Calculated properties

solid MgNb2(C2H6O)2(OEt)12 (C2H6O has SMILES CCO) (molecular crystal, space group P-1, 1 formula unit per primitive cell, an ordered model of a disordered crystal) was studied in rev-vdW-DF2, where its mean Nb-O bond length equals 1.994 Å, its mean Mg-O bond length equals 2.090 Å, its mean bridged Mg-Nb distance equals 3.300 Å, its shortest intermolecular H-H contact equals 2.22 Å, its shortest intermolecular C-H contact equals 2.92 Å and its shortest intermolecular C-C contact equals 3.52 Å.

Within rev-vdW-DF2, solid Nb(acac)(OMe)4 (molecular crystal, space group Pbca, 8 formula units per primitive cell, hypothetical packing copied from the Ta analogue) is found to have a mean Nb-O bond length of 1.992 Å, a shortest intermolecular C-H contact of 2.63 Å, a shortest intermolecular H-H contact of 2.15 Å, a shortest intermolecular O-H contact of 2.54 Å and a shortest intermolecular Nb-C contact of 4.20 Å.